* As1 Ge2 Mg2 P3 (space group C2, monoclinic): SevenNet-l3i5+D3(BJ) (machine-learned potential) shear modulus (Hill average) 23.06 GPa, Young's modulus (Hill average) 62.28 GPa, highest zone-centre vibration of the computed cell 370.3 cm⁻¹, Poisson's ratio (Hill average) 0.351, longitudinal speed of sound in a polycrystal 5.472 km/s, transverse speed of sound in a polycrystal 2.625 km/s
* Ag2 Pb1 S4 Zn1 (space group I4̄, tetragonal): PBEsol shear modulus (Hill average) 16.68 GPa, Young's modulus (Hill average) 45.98 GPa, elastic constant C11 76.67 GPa, elastic constant C12 58.54 GPa, elastic constant C13 55.80 GPa, elastic constant C33 73.52 GPa
* ordered Cd₀.₈Mg₀.₂Te (space group R3̄m, rhombohedral): PET-OMAD-S (machine-learned potential) shear modulus (Hill average) 22.65 GPa, Young's modulus (Hill average) 59.10 GPa, elastic constant C11 79.39 GPa, elastic constant C12 32.14 GPa, elastic constant C13 39.85 GPa, elastic constant C33 71.04 GPa
* Mg2 Pt3 W1 (space group P4/mmm, tetragonal): MACE-MPA-0 (machine-learned potential) shear modulus (Hill average) 82.58 GPa, Young's modulus (Hill average) 212.7 GPa, elastic constant C11 300.3 GPa, elastic constant C12 102.2 GPa, elastic constant C13 127.3 GPa, elastic constant C33 206.7 GPa
* Co1 Hf1 Ni1 Sc1 (space group Amm2, orthorhombic): SevenNet-0 (machine-learned potential) shear modulus (Hill average) 16.46 GPa, Young's modulus (Hill average) 47.19 GPa, Poisson's ratio (Hill average) 0.433, longitudinal speed of sound in a polycrystal 4.000 km/s, transverse speed of sound in a polycrystal 1.373 km/s, elastic Debye temperature 183.7 K
* Ag1 Cu1 Ga2 O4 (space group P2/m, monoclinic): r2SCAN shear modulus (Hill average) 57.59 GPa, Young's modulus (Hill average) 154.9 GPa, highest zone-centre vibration of the computed cell 695.9 cm⁻¹, energy of mixing from CuGaO2 and AgGaO2 in the R-3m structure 14.98 meV/atom, Poisson's ratio (Hill average) 0.345, longitudinal speed of sound in a polycrystal 5.994 km/s
* Br1 I1 O2 Y2 (space group P4mm, tetragonal): rVV10 shear modulus (Hill average) 25.16 GPa, Young's modulus (Hill average) 62.22 GPa, elastic constant C11 135.1 GPa, elastic constant C12 33.04 GPa, elastic constant C13 17.65 GPa
* N1 Sc2 Sn1 Ti1 (space group P4/mmm, tetragonal): PET-OMat-S (machine-learned potential) shear modulus (Hill average) 59.33 GPa, Young's modulus (Hill average) 151.0 GPa, elastic constant C11 180.0 GPa, elastic constant C12 54.19 GPa, elastic constant C13 79.37 GPa, elastic constant C33 221.6 GPa
* Ca1 Cd1 Cu4 O6 (space group Pmm2, orthorhombic): MACE-MPA-0 (machine-learned potential) shear modulus (Hill average) 25.56 GPa, Young's modulus (Hill average) 68.57 GPa, highest zone-centre vibration of the computed cell 555.1 cm⁻¹, energy of mixing from CaCu2O3 and CdCu2O3 in the Pmmn structure 2.528 meV/atom, Poisson's ratio (Hill average) 0.342, longitudinal speed of sound in a polycrystal 4.402 km/s
* Cd1 Pb2 Se3 (space group P3̄m1, trigonal): LDA shear modulus (Hill average) 25.75 GPa, Young's modulus (Hill average) 68.27 GPa, elastic constant C11 96.88 GPa, elastic constant C12 47.95 GPa, elastic constant C13 52.24 GPa
* KCaIrH6 (space group F-43m): N12 shear modulus (Hill average) 19.98 GPa, Young's modulus (Hill average) 51.26 GPa, elastic constant C11 73.71 GPa, elastic constant C12 22.24 GPa, elastic constant C44 16.85 GPa
* Mo1 N5 Nb4 (space group Amm2, orthorhombic): MACE-MPA-0 (machine-learned potential) shear modulus (Hill average) 160.8 GPa, Young's modulus (Hill average) 425.0 GPa, Poisson's ratio (Hill average) 0.321, longitudinal speed of sound in a polycrystal 8.569 km/s, transverse speed of sound in a polycrystal 4.397 km/s, elastic Debye temperature 664.7 K
* Li1 Pb1 Ru1 Ta1 (space group F4̄3m, cubic): PET-MAD-S 1.6+D3(BJ) (machine-learned potential) shear modulus (Hill average) 56.22 GPa, Young's modulus (Hill average) 153.2 GPa, elastic constant C11 241.9 GPa, elastic constant C12 158.5 GPa, elastic constant C44 68.65 GPa, Poisson's ratio (Hill average) 0.363
* Cd3 Hg3 S3 Se2 Te1 (space group Cm, monoclinic): Stillinger-Weber (force field) shear modulus (Hill average) 25.66 GPa, Young's modulus (Hill average) 66.85 GPa, highest zone-centre vibration of the computed cell 350.4 cm⁻¹, energy of mixing from Cd3Hg3Se2Te4 and Cd3Hg3Se2S4 in the Cm structure 15.25 meV/atom, Poisson's ratio (Hill average) 0.303, longitudinal speed of sound in a polycrystal 3.678 km/s
* Cd1 Pb4 Se5 (space group R3̄m, rhombohedral): PET-OMAD-S (machine-learned potential) shear modulus (Hill average) 19.67 GPa, Young's modulus (Hill average) 52.31 GPa, elastic constant C11 72.97 GPa, elastic constant C12 36.59 GPa, elastic constant C13 42.94 GPa, elastic constant C33 69.67 GPa
* B1 Hf3 In1 (space group Pm3̄m, cubic): PET-MAD-S 1.6 (machine-learned potential) shear modulus (Hill average) 66.86 GPa, Young's modulus (Hill average) 170.3 GPa, elastic constant C11 254.2 GPa, elastic constant C12 61.22 GPa, elastic constant C44 52.10 GPa, Poisson's ratio (Hill average) 0.274
* AuAsO4 (space group C2/c): PET-OMAD-S (machine-learned potential) (remark: doubtful: it relaxed to a cell whose proportions differ from the given one's by over 8%) shear modulus (Hill average) 12.37 GPa, Young's modulus (Hill average) 32.04 GPa, Poisson's ratio (Hill average) 0.295, longitudinal speed of sound in a polycrystal 2.704 km/s, transverse speed of sound in a polycrystal 1.457 km/s, elastic Debye temperature 192.3 K
* Pt3 S8 Ti1 (space group P3̄m1, trigonal): rVV10 shear modulus (Hill average) 31.11 GPa, Young's modulus (Hill average) 77.15 GPa, elastic constant C11 168.9 GPa, elastic constant C12 51.11 GPa, elastic constant C13 26.03 GPa, elastic constant C33 35.40 GPa
* Mo1 Pd1 Zr4 (space group P4/mmm, tetragonal): MACE-MPA-0 (machine-learned potential) shear modulus (Hill average) 35.55 GPa, Young's modulus (Hill average) 97.56 GPa, elastic constant C11 177.6 GPa, elastic constant C12 89.86 GPa, elastic constant C13 108.5 GPa, elastic constant C33 177.7 GPa
* Sc2ZrN (space group Immm): PET-OMAD-S (machine-learned potential) shear modulus (Hill average) 41.97 GPa, Young's modulus (Hill average) 109.8 GPa, Poisson's ratio (Hill average) 0.308, longitudinal speed of sound in a polycrystal 5.729 km/s, transverse speed of sound in a polycrystal 3.019 km/s, elastic Debye temperature 386.4 K
* Au2 Br3 I1 K6 (space group C2, monoclinic): PET-MAD-S 1.6+D3(BJ) (machine-learned potential) shear modulus (Hill average) 8.04 GPa, Young's modulus (Hill average) 20.39 GPa, Poisson's ratio (Hill average) 0.268, longitudinal speed of sound in a polycrystal 2.590 km/s, transverse speed of sound in a polycrystal 1.459 km/s, elastic Debye temperature 145.7 K
* Rh3Al5 (space group P-6m2): HSE06 shear modulus (Hill average) 29.39 GPa, Young's modulus (Hill average) 82.01 GPa, elastic constant C11 172.9 GPa, elastic constant C12 87.83 GPa, elastic constant C13 104.4 GPa, elastic constant C33 266.7 GPa
* Al4 Br1 Cl1 I2 Se4 (space group P1, triclinic): rVV10 shear modulus (Hill average) 8.33 GPa, Young's modulus (Hill average) 21.32 GPa, Poisson's ratio (Hill average) 0.280
* Cu2CdGeS3Te (space group Cm): PET-OMat-S (machine-learned potential) shear modulus (Hill average) 24.29 GPa, Young's modulus (Hill average) 64.24 GPa, Poisson's ratio (Hill average) 0.322, longitudinal speed of sound in a polycrystal 4.310 km/s, transverse speed of sound in a polycrystal 2.208 km/s, elastic Debye temperature 261.5 K